Simulation summary

| crystal | symmetry | theory | incompressibility [GPa] |
|---|---|---|---|
| orthorhombic ZrTi₂Fe₂Rh₃Sn₃ | Imm2 | r2SCAN | 152 |